Formula & Case & Method & Remark & Shortest bond length Ru-Al [Å] & Longest bond length Ru-Al [Å] & Shortest bond length Ru-Ru [Å] & Longest bond length Ru-Ru [Å] & Shortest bond length Ru-C (to the adsorbate) [Å] & Longest bond length Ru-C (to the adsorbate) [Å] \\
\hline
bare RuAl(110) surface & surface Ru atom (bonded to 6 Al and 4 Ru, and to 2 C and Co of the adsorbate; 0.1 Å above the adsorbate-free surface's top heavy atom) beside reacted dicobalt hexacarbonyl tert-butylacetylene (split into C10H9Co2O4 (on Al and Ru), 2 × CO (on Ru) and H (on Ru)), 1.00 nm⁻² coverage & r2SCAN+rVV10 & other products may be lower & 2.54 & 2.70 & 2.93 & 3.08 & 2.06 & 2.09 \\